First-principles data

1. tetragonal ordered InP$_{0.5}$As$_{0.5}$ (I$\bar{4}$2d), uniaxially strained by +1% along [001]: GGA-PBE average volume per atom 28.0 A^3/atom